DFT results

C2H10BGa (space group P2_12_12_1) was studied in r²SCAN+rVV10, where its conduction-band density-of-states effective mass equals 7.1 m_0, its effective density of states in the conduction band at 300 K equals 4.7e+20 cm⁻³, its E_CB2 − E_CB1 equals 0.00 eV, its valence-band hole effective mass equals 20 m_0, its m*_DOS,h equals 17 m_0 and its effective DOS Nv (T = 300 K) equals 1.8e+21 cm⁻³.
Within r2SCAN, BaAg2Pa2O7 (space group Immm) is found to have a splitting of the top two valence bands of 0.14 eV.